Calculated properties

Ge (germanium), substitutional S dopant (S<sub>Ge</sub>), experimental lattice constant, charge state +1, T<sub>d</sub> symmetry; HSE06 (remark: the cell may be too small); mean distance from S to 4 Ge neighbours (for the defect's S, 64-site cell, one k-point) 2.514 Å